formula  symmetry  system  method  remark  result
iron cobalt arsenide (FeCoAs2)  No. 31  (010) surface plane, 5.2 Å thick film  PBEsol  doubtful  mean distance to the nearest neighbour 2.296 Å; distance between the film's outermost nuclei 5.159 Å; shortest distance between two atoms 2.281 Å
cesium cadmium fluoride (Cs2CdF4)  No. 139  (001) surface plane, 7.4 Å thick film  PBE  -  mean distance to the nearest neighbour 2.506 Å; distance between the film's outermost nuclei 4.432 Å; shortest distance between two atoms 2.216 Å
CsTlClI  P4mm  (110) surface, 6.8 Å film  PBEsol  -  mean distance to the nearest neighbour 3.071 Å; distance between the film's outermost nuclei 3.442 Å; shortest distance between two atoms 2.853 Å
Sr-Cu-Ga compound SrCu2Ga  No. 166  (11-20) surface plane, 4.2 Å thick film  PBEsol  -  mean distance to the nearest neighbour 2.580 Å; distance between the film's outermost nuclei 2.157 Å; shortest distance between two atoms 2.426 Å
TiNbGeSi3 (100)  No. 5  4.2 Å thick film  PBEsol  -  mean distance to the nearest neighbour 2.558 Å; distance between the film's outermost nuclei 2.902 Å; shortest distance between two atoms 2.509 Å
BiPd  P63/mmc  (11-20) surface, 6.4 Å film  PBEsol  -  mean distance to the nearest neighbour 2.756 Å; distance between the film's outermost nuclei 4.249 Å; shortest distance between two atoms 2.720 Å
tetragonal rutile VO2 (100)  -  4.6 Å thick film  PBE  -  mean distance to the nearest neighbour 1.800 Å; distance between the film's outermost nuclei 4.184 Å; shortest distance between two atoms 1.796 Å
wurtzite MgO (10-10)  -  5.7 Å thick film  PBEsol  -  mean distance to the nearest neighbour 1.898 Å; distance between the film's outermost nuclei 3.679 Å; shortest distance between two atoms 1.886 Å
Pd4S  P-421c  (100) surface, 7.7 Å film  PBEsol  -  mean distance to the nearest neighbour 2.268 Å; distance between the film's outermost nuclei 6.654 Å; shortest distance between two atoms 2.222 Å
TiNiSi  P4/nmm  (001) surface, 6.2 Å film  PBE  -  mean distance to the nearest neighbour 2.493 Å; distance between the film's outermost nuclei 3.761 Å; shortest distance between two atoms 2.459 Å
titanium iridium oxide (TiIrO4)  -  (100)-oriented film, approximately 10 Å in thickness, {110}-oriented in the parent tetragonal frame, selenium in place of the outermost oxygen  LDA  -  mean distance to the nearest neighbour 2.001 Å; height between the outermost atoms 10.38 Å; distance from a replaced site to the nearest atom of the rest of the film 2.571 Å
indium gallium zinc oxide (InGaZnO4)  No. 160  (11-20) surface plane, 6.6 Å thick film  LDA  -  mean distance to the nearest neighbour 1.915 Å; distance between the film's outermost nuclei 5.154 Å; shortest distance between two atoms 1.836 Å
HfSn2STe2Se3  -  two-dimensional crystal  PBEsol  -  mean distance to the nearest neighbour 2.691 Å; height between the outermost atoms 3.764 Å; lattice constant a 3.690 Å; lattice constant b 20.54 Å; mean distance from Se to its 3 nearest neighbours 2.694 Å; mean distance from Te to its 3 nearest neighbours 2.943 Å
VSnO4  Cmmm  (100) surface, 13.0 Å film  PBEsol  -  mean distance to the nearest neighbour 1.902 Å; distance between the film's outermost nuclei 12.85 Å; shortest distance between two atoms 1.746 Å
Ta2NbGe3Si3 (001)  No. 5  20.1 Å thick film  PBE  -  mean distance to the nearest neighbour 2.611 Å; distance between the film's outermost nuclei 18.39 Å; shortest distance between two atoms 2.530 Å
AlB2-type ScB2  P6/mmm  (11-20) surface, 9.4 Å film  PBEsol  -  mean distance to the nearest neighbour 1.974 Å; distance between the film's outermost nuclei 8.012 Å; shortest distance between two atoms 1.632 Å
rock-salt InN (001)  -  7.0 Å thick film  PBEsol  -  mean distance to the nearest neighbour 2.307 Å; distance between the film's outermost nuclei 4.620 Å; shortest distance between two atoms 2.303 Å
SiGeN2O (100)  No. 4  4.8 Å thick film  PBE  -  mean distance to the nearest neighbour 1.674 Å; distance between the film's outermost nuclei 3.326 Å; shortest distance between two atoms 1.619 Å
Pb3SeTe2 (10-10)  No. 164  7.9 Å thick film  PBE  -  mean distance to the nearest neighbour 2.999 Å; distance between the film's outermost nuclei 7.045 Å; shortest distance between two atoms 2.857 Å
Au4Ag  R-3m  (10-11) surface, 9.9 Å film  PBEsol  -  mean distance to the nearest neighbour 2.808 Å; distance between the film's outermost nuclei 9.091 Å; shortest distance between two atoms 2.788 Å
NaCl-type GdN (110)  -  5.2 Å thick film  PBEsol  -  mean distance to the nearest neighbour 2.373 Å; distance between the film's outermost nuclei 3.317 Å; shortest distance between two atoms 2.341 Å
InS  Pnnm  (010) surface, 16.0 Å film  PBE  -  mean distance to the nearest neighbour 2.570 Å; distance between the film's outermost nuclei 13.22 Å; shortest distance between two atoms 2.552 Å
NbW2CN2  C2  (100) surface, 12.1 Å film  PBEsol  -  mean distance to the nearest neighbour 2.120 Å; distance between the film's outermost nuclei 10.93 Å; shortest distance between two atoms 2.039 Å
WGeSi (100)  No. 107  8.2 Å thick film  PBE  -  mean distance to the nearest neighbour 2.597 Å; distance between the film's outermost nuclei 6.782 Å; shortest distance between two atoms 2.520 Å